We ran DFT-PBEsol on the band of the Hf-O stretch of O bonded to Hf and Sn (one mode per cell) at the reacting site after the step Sn-O-H* + HfCl4 → Sn-O-HfCl3* + HCl (earlier: SnCl4 binds at O-H and loses Cl as HCl, then H2O replaces the grafted group's Cl with OH, releasing HCl (three times)) on (101)-oriented alpha-cristobalite SiO2 with 4.9 Q3 Si-OH surface sites per nm² (cell area 1.6 nm²) (remark: such values missed their lab check in r2SCAN+rVV10; the product may have lower forms; less sure, as it couples to atoms that were held) and found that its wave number (harmonic) is 598 cm-1.